GGA-PBEsol predicts that β1-trinickel silicide (applied [110]–[001] shear of +2.25%) (remark: without LO-TO splitting) has a highest-frequency Γ mode without LO–TO splitting of 342 cm^-1.

r2SCAN+D3(BJ) gives silicon phosphide (R-3m, rhombohedral) (pressure: 4.5 GPa) a lowest zone-center optical phonon frequency (negative if imaginary) of 114.8 cm^-1.